First-principles data

P-6m2 MoP(10-10) on Pa-3 MgSe2(100)
functional: r2SCAN+rVV10
remark: this method failed a lab check: work of separation
work of separation: 0.670 J/m²

Rh(001) bonded to thortveitite-structured Y2Si2O7(110)
functional: r2SCAN+rVV10
remark: this method failed a lab check: a work of adhesion's change between two substrates
work of separation: 1.35 J/m²
work of adhesion (at most twice the metal's surface energy): 1.35 J/m²
contact angle: 124 degrees

Fe(110) [Im-3m]/GeTe(11-20) [R3m]
functional: r2SCAN+rVV10 with HSE06 band edges
remark: this method failed a lab check: a barrier's change between two metals on one substrate
electron barrier: 0.750 eV

PtGe2 on a Cd2SeTe(110) substrate
functional: r2SCAN
interface energy: 0.829 J/m²

NdHg(110) [Pm-3m] deposited on LaOF(001) [P4/nmm]
functional: r2SCAN+rVV10
remark: this method failed a lab check: work of separation
work of separation: 1.27 J/m²

Mg(0001) [P63/mmc] deposited on ScRh3(111) [Pm-3m]
functional: r2SCAN+rVV10
work of separation: 2.74 J/m²
shortest distance across: 2.53 Å
contact potential: -0.438 eV

Fm-3m Au(110) on P21/m Bi2In4S9(101), fit 3
functional: r2SCAN+rVV10
shortest distance across: 2.44 Å
interface dipole: 0.975 eV

Mg0.0625Cd0.0625Zn0.875O/ZnO heterojunction, strained to ZnO (0001)
functional: HSE06 + SOC
electron barrier from the first layer into the second: 0.0644 eV
calculated first layer's gap: 2.43 eV
calculated second layer's gap: 2.47 eV